MS-B86bl gives a neutral Ni vacancy in La2Ni2Sn in #127 (30-atom supercell) a N(E) within ~0.4 eV of EF of 0.729 states/eV per atom.

r2SCAN predicts that V6CrRu5 in #71 has a formation energy from the elements of -0.3 eV per atom.

HSE06 gives a neutral Mg self-interstitial in KMgAuSe2 in #13 (30-atom simulation cell, with respect to the elemental phases) (remark: doubtful: it includes the strain energy of another functional's geometry) a ΔEf of 0.6 eV.

mBEEF predicts that S substituting for Te (3-fold site) in AgTe3I in Pmna (1 in 24) (remark: doubtful: it includes the strain energy of another functional's geometry) has a substitution energy E_sub of 0.2 eV.

AM05 gives ordered Nb2W2.5Mo0.5(101) surface in #123 (slab thickness = 12.5 Å) a N(E) within ~0.2 eV of EF of 0.829 states/eV per atom.

r2SCAN predicts that Hf4C2SbAs in #187 has a computed band gap of 0.0 eV.

r2SCAN predicts that ordered Sc0.75In0.25N(001) surface in #59 (slab thickness = 12.7 Å) has an ionization potential (IP) of 4.5 eV.

rVV10 predicts that Mg2Au3Bi(101) surface in #123 (slab thickness = 15.8 Å) (remark: doubtful: it includes the strain energy of another functional's geometry) has a surface formation energy of 1.0 J/m².